Compound  Space group  Method  Result
Hf$_{2}$Pd$_{2}$Au  Cmcm, orthorhombic  r2SCAN  N(E$_{F}$) 0.50 per eV per atom
AgTi$_{3}$S$_{6}$  R-3, rhombohedral  r2SCAN  4d-projected electron count per Ag site in the occupied bands 9.7; Ag 4d-band center vs. E$_{F}$ (occupied states) -4.25 eV; 3d-projected electron count per Ti site in the occupied bands 2.7; Ti 3d-band center vs. E$_{F}$ (occupied states) -3.64 eV; 3p-projected electron count per S site in the occupied bands 4.6; S 3p-band center vs. E$_{F}$ (occupied states) -3.78 eV
ordered Sc$_{0.125}$Al$_{0.875}$N  Cm, monoclinic  HSE06  theoretical bandgap energy 5.35 eV
C$_{2}$H$_{4}$Ba$_{2}$F$_{2}$O$_{6}$S$_{2}$  P2$_{1}$/c, monoclinic  r2SCAN+rVV10  bulk elastic modulus 43 GPa
BaLaAlSe4  P21/m  r2SCAN with spin–orbit coupling  r2SCAN+SOC band gap 1.66 eV
UK2Br4Cl2  C2/m, no. 12  r2SCAN+U  nearest-neighbour U–Cl distance 2.61 angstrom; nearest-neighbour U–Br distance 2.80 angstrom; nearest-neighbour K–Cl distance 3.16 angstrom
Ni$_{2}$Rh$_{5}$Pt$_{2}$  C2/m, monoclinic  r2SCAN  N(E$_{F}$) including spin-orbit coupling 1.12 per eV per atom; binding energy per atom relative to free atoms (SOC included) 5.10 eV per atom
Ce$_{6}$Mg$_{23}$Sb  Fm-3m, cubic  r2SCAN  average volume of cerium atoms by Bader partitioning 28.8 Å3; average volume of magnesium atoms by Bader partitioning 24.7 Å3; average volume of antimony atoms by Bader partitioning 41.5 Å3
Zr4PdPt  P4/mcc  r2SCAN  atomic volume 20.2 Å^3/atom
TbPO4  P21/c  r2SCAN  bulk elastic modulus 139 GPa
PdZr$_{2}$S$_{4}$  Cm, monoclinic  r2SCAN  modulus of rigidity 27.1 GPa; modulus of elasticity in tension 71.3 GPa; lateral contraction ratio ν 0.32; calculated density 4.66 g cm⁻³; modulus of hydrostatic compression 62.6 GPa; universal anisotropy factor A$_{U}$ 2.7
YTiIrO6  C2/c  r2SCAN  electron band mass 6.90 m₀